First-principles data

Al3 Cu1 P2 Se2 (space group P-4m2, No. 115) | SCAN+rVV10 | volume per atom: 20.8 A^3/atom